{"formula": "amorphous In-Ga-Zn oxide (In:Ga:Zn = 1:1:4)", "case": "Ga atom (bonded to 4 O at 1.85 to 1.87 Å), defect-free, quenched sample 6", "xc": "r2SCAN", "remark": "such values missed their lab check; a learned potential made the glass", "⁷¹Ga quadrupolar coupling constant C_Q [MHz]": -9.8, "asymmetry parameter of the nuclear quadrupole interaction": 0.47}
{"formula": "amorphous indium gallium oxide with an atomic In:Ga ratio of 1:5", "case": "Ga atom (bonded to 4 O; 2.64 Å from the defect) at an O vacancy holding one H (charge -1; as H on metal; the missing O was bonded to 3 Ga; nearest metals Ga at 1.8 Å, Ga at 1.8 Å, Ga at 2.0 Å, Ga at 3.3 Å and Ga at 3.6 Å)", "xc": "LAK on r2SCAN geometries", "remark": "such values missed their lab check; a learned potential made the glass; metals trap two of the electrons, and in HSE06 such forms are almost never as stable as charge +1", "⁷¹Ga quadrupolar coupling constant C_Q [MHz]": 11.7}
{"formula": "glassy Ga2O3", "case": "Ga atom (bonded to 4 O at 1.80 to 1.83 Å), quenched sample no. 7, free of defects", "xc": "r2SCAN", "remark": "such values missed their lab check; a learned potential made the glass", "⁷¹Ga quadrupolar coupling constant C_Q [MHz]": 13.5, "asymmetry parameter of the nuclear quadrupole interaction": 0.64}
{"formula": "amorphous indium gallium oxide with an atomic In:Ga ratio of 1:2", "case": "Ga atom (bonded to 5 O; 3.81 Å from the defect) at an O vacancy holding two H (charge +2; as one H on metal and a hydroxyl; the missing O was bonded to 2 In and 1 Ga; nearest metals Ga at 1.9 Å, In at 2.7 Å, Ga at 3.0 Å, Ga at 3.2 Å and In at 3.4 Å)", "xc": "HSE06 on r2SCAN geometries", "remark": "such values missed their lab check; a learned potential made the glass", "⁷¹Ga quadrupolar coupling constant C_Q [MHz]": 16.7}
{"formula": "amorphous Ga-Zn oxide (Ga:Zn = 5:1)", "case": "Ga atom (bonded to 4 O; 3.39 Å from the defect) at interstitial H (charge -1; as H on metal; nearest metals Ga at 1.5 Å, Ga at 2.7 Å, Ga at 2.8 Å, Ga at 3.2 Å and Zn at 3.4 Å)", "xc": "r2SCAN", "remark": "such values missed their lab check; a learned potential made the glass; usually not the lowest form at this charge", "⁷¹Ga quadrupolar coupling constant C_Q [MHz]": 15.7, "asymmetry parameter of the nuclear quadrupole interaction": 0.49}
{"formula": "a-In–Ga–Zn–O with cation ratio In:Ga:Zn = 1:4:1", "case": "Ga atom (bonded to 5 O; to 4 O without the defect; 3.02 Å from the defect) at interstitial H (charge -1; as a hydroxyl; nearest metals Ga at 2.4 Å, In at 2.4 Å, Ga at 2.5 Å, Zn at 2.6 Å and Ga at 2.7 Å)", "xc": "r2SCAN", "remark": "such values missed their lab check; a learned potential made the glass; metals trap two of the electrons, and in HSE06 such forms are almost never as stable as charge +1", "⁷¹Ga quadrupolar coupling constant C_Q [MHz]": 14.1, "asymmetry parameter of the nuclear quadrupole interaction": 0.74}
{"formula": "amorphous indium gallium oxide with an atomic In:Ga ratio of 2:1", "case": "Ga atom (bonded to 5 O at 1.88 to 2.05 Å), quenched sample no. 7, free of defects", "xc": "r2SCAN", "remark": "such values missed their lab check; a learned potential made the glass", "⁷¹Ga quadrupolar coupling constant C_Q [MHz]": -13.4, "asymmetry parameter of the nuclear quadrupole interaction": 0.83}
{"formula": "a-In–Ga–Zn–O with cation ratio In:Ga:Zn = 2:3:1", "case": "Ga atom (bonded to 4 O; to 5 O without the defect; 2.50 Å from the defect) at an O vacancy (charge +2; the missing O was bonded to 1 In and 2 Ga; nearest metals In at 1.9 Å, Ga at 2.5 Å, Ga at 2.6 Å, Ga at 3.0 Å and Ga at 3.3 Å)", "xc": "LAK on r2SCAN geometries", "remark": "such values missed their lab check; a learned potential made the glass", "⁷¹Ga quadrupolar coupling constant C_Q [MHz]": 17.6}
{"formula": "amorphous In-Ga-Zn oxide (In:Ga:Zn = 1:2:1)", "case": "Ga atom (bonded to 4 O; to 5 O without the defect; 2.81 Å from the defect) at interstitial H (charge -1; as H on metal; nearest metals Ga at 1.5 Å, Ga at 2.6 Å, Ga at 2.8 Å, Ga at 3.4 Å and Zn at 3.4 Å)", "xc": "r2SCAN", "remark": "such values missed their lab check; a learned potential made the glass; usually not the lowest form at this charge; includes a lasting rearrangement of the glass", "⁷¹Ga quadrupolar coupling constant C_Q [MHz]": 23.5, "asymmetry parameter of the nuclear quadrupole interaction": 0.07}
{"formula": "amorphous In-Ga-Zn oxide (In:Ga:Zn = 5:1:3)", "case": "Ga atom (bonded to 5 O; 3.53 Å from the defect) at an O vacancy holding one H (charge +1; as H on metal; the missing O was bonded to 2 In and 2 Zn; nearest metals In at 1.9 Å, Zn at 2.0 Å, Zn at 2.4 Å, In at 2.6 Å and Ga at 3.5 Å)", "xc": "LAK on r2SCAN geometries", "remark": "such values missed their lab check; a learned potential made the glass; the sign means little, as η is near 1", "⁷¹Ga quadrupolar coupling constant C_Q [MHz]": -12.1}
{"formula": "amorphous gallium zinc oxide with an atomic Ga:Zn ratio of 1:1", "case": "Ga atom (bonded to 5 O; to 4 O without the defect; 3.22 Å from the defect) at interstitial H (charge -1; as a hydroxyl; nearest metals Ga at 2.4 Å, Ga at 2.6 Å, Zn at 2.7 Å, Ga at 2.8 Å and Ga at 2.8 Å)", "xc": "HSE06 on r2SCAN geometries", "remark": "such values missed their lab check; a learned potential made the glass; metals trap two of the electrons; the sign means little, as η is near 1", "⁷¹Ga quadrupolar coupling constant C_Q [MHz]": 17.6}
{"formula": "amorphous In-Ga-Zn oxide (In:Ga:Zn = 2:1:3)", "case": "Ga atom (bonded to 5 O; 3.40 Å from the defect) at an O vacancy holding one H (charge -1; as H on metal; the missing O was bonded to 2 In and 2 Zn; nearest metals Zn at 1.7 Å, In at 1.8 Å, Zn at 2.0 Å, In at 2.4 Å and In at 3.5 Å)", "xc": "HSE06 on r2SCAN geometries", "remark": "such values missed their lab check; a learned potential made the glass; it may ionize in a larger cell; metals trap two of the electrons, and in HSE06 such forms are almost never as stable as charge +1", "⁷¹Ga quadrupolar coupling constant C_Q [MHz]": 16.9}
{"formula": "a-In–Ga–Zn–O with cation ratio In:Ga:Zn = 1:3:2", "case": "Ga atom (bonded to 4 O; 3.55 Å from the defect) at interstitial H (charge +1; as a hydroxyl; nearest metals Zn at 2.2 Å, Zn at 2.4 Å, In at 2.6 Å, Zn at 2.6 Å and Ga at 2.9 Å)", "xc": "HSE06 on r2SCAN geometries", "remark": "such values missed their lab check; a learned potential made the glass", "⁷¹Ga quadrupolar coupling constant C_Q [MHz]": -14.0}
{"formula": "amorphous Ga-Zn oxide (Ga:Zn = 2:1)", "case": "Ga atom (bonded to 5 O at 1.87 to 2.16 Å), defect-free, quenched sample 8", "xc": "HSE06 on r2SCAN geometries", "remark": "such values missed their lab check; a learned potential made the glass", "⁷¹Ga quadrupolar coupling constant C_Q [MHz]": -3.4}
{"formula": "amorphous indium gallium oxide with an atomic In:Ga ratio of 1:1", "case": "Ga atom (bonded to 4 O at 1.82 to 1.84 Å), quenched sample no. 6, free of defects", "xc": "HSE06 on r2SCAN geometries", "remark": "such values missed their lab check; a learned potential made the glass", "⁷¹Ga quadrupolar coupling constant C_Q [MHz]": 11.7}
{"formula": "a-In–Ga–Zn–O with cation ratio In:Ga:Zn = 1:3:6", "case": "Ga atom (bonded to 4 O; 2.50 Å from the defect) at an O vacancy holding two H (charge 0; as two H on metals; the missing O was bonded to 2 Ga and 1 Zn; nearest metals Ga at 1.8 Å, Ga at 1.9 Å, Zn at 2.5 Å, Ga at 2.6 Å and Zn at 3.2 Å)", "xc": "LAK on r2SCAN geometries", "remark": "such values missed their lab check; a learned potential made the glass", "⁷¹Ga quadrupolar coupling constant C_Q [MHz]": 18.8}
{"formula": "a-In–Ga–Zn–O with cation ratio In:Ga:Zn = 10:1:1", "case": "Ga atom (bonded to 5 O at 1.91 to 2.02 Å), quenched sample no. 6, free of defects", "xc": "r2SCAN", "remark": "such values missed their lab check; a learned potential made the glass; the sign means little, as η is near 1", "⁷¹Ga quadrupolar coupling constant C_Q [MHz]": 18.8, "asymmetry parameter of the nuclear quadrupole interaction": 0.91}
{"formula": "amorphous indium gallium oxide with an atomic In:Ga ratio of 3:1", "case": "Ga atom (bonded to 4 O; to 5 O without the defect; 2.68 Å from the defect) at interstitial H (charge +1; as a hydroxyl; nearest metals Ga at 2.5 Å, In at 2.5 Å, Ga at 2.7 Å, In at 2.7 Å and Ga at 3.0 Å)", "xc": "LAK on r2SCAN geometries", "remark": "such values missed their lab check; a learned potential made the glass; includes a lasting rearrangement of the glass", "⁷¹Ga quadrupolar coupling constant C_Q [MHz]": 19.7}
{"formula": "amorphous gallium zinc oxide with an atomic Ga:Zn ratio of 1:2", "case": "Ga atom (bonded to 4 O; 3.35 Å from the defect) at an O vacancy holding one H (charge +1; as H on metal; the missing O was bonded to 1 Ga and 3 Zn; nearest metals Ga at 1.8 Å, Zn at 2.0 Å, Zn at 2.3 Å, Zn at 3.1 Å and Ga at 3.4 Å)", "xc": "HSE06 on r2SCAN geometries", "remark": "such values missed their lab check; a learned potential made the glass; includes a lasting rearrangement of the glass", "⁷¹Ga quadrupolar coupling constant C_Q [MHz]": 16.4}
{"formula": "a-In–Ga–Zn–O with cation ratio In:Ga:Zn = 1:1:2", "case": "Ga atom (neighbours O at 1.85, 1.85 and 1.85 Å; H at 1.62 Å; nearest metal In at 2.98 Å; 1.62 Å from the defect) at an O vacancy holding one H (charge +1; as H on metal; the missing O was bonded to 2 Ga and 1 Zn; nearest metals Ga at 1.7 Å, Zn at 2.1 Å, Ga at 2.4 Å, Zn at 3.5 Å and Zn at 3.6 Å)", "xc": "r2SCAN", "remark": "such values missed their lab check; a learned potential made the glass", "⁷¹Ga quadrupolar coupling constant C_Q [MHz]": -11.4, "asymmetry parameter of the nuclear quadrupole interaction": 0.68}
{"formula": "a-In–Ga–Zn–O with cation ratio In:Ga:Zn = 2:1:2", "case": "Ga atom (bonded to 4 O; to 5 O without the defect; 2.88 Å from the defect) at an O vacancy holding two H (charge +2; as one H on metal and a hydroxyl; the missing O was bonded to 3 In and 1 Zn; nearest metals Zn at 1.9 Å, In at 2.1 Å, In at 2.2 Å, Ga at 3.7 Å and In at 3.8 Å)", "xc": "r2SCAN", "remark": "such values missed their lab check; a learned potential made the glass", "⁷¹Ga quadrupolar coupling constant C_Q [MHz]": 22.2, "asymmetry parameter of the nuclear quadrupole interaction": 0.83}